Computed values

gaseous Mo(OH)3Cl
functional: ωB97M-V//ωB97X-D3(BJ)
remark: the singlet is spin-contaminated, so the true gap may be twice this
relative energy of the singlet (triplet taken as zero): 38.2 kJ/mol

gaseous MoH3Cl
functional: r2SCAN-D4//ωB97X-D3(BJ)
remark: the singlet is spin-contaminated, so the true gap may be twice this
relative energy of the singlet (triplet taken as zero): 52.2 kJ/mol

gaseous Pt(OH)F5
functional: r2SCAN-D4//ωB97X-D3(BJ)
remark: the singlet is spin-contaminated, so the true gap may be twice this; strong spin-orbit coupling is left out
relative energy of the singlet (triplet taken as zero): 12.5 kJ/mol

gaseous Ni(CH3C(O)O)Cl
functional: r2SCAN-D4//ωB97X-D3(BJ)
remark: the singlet is spin-contaminated, so the true gap may be twice this
relative energy of the singlet (triplet taken as zero): 39.8 kJ/mol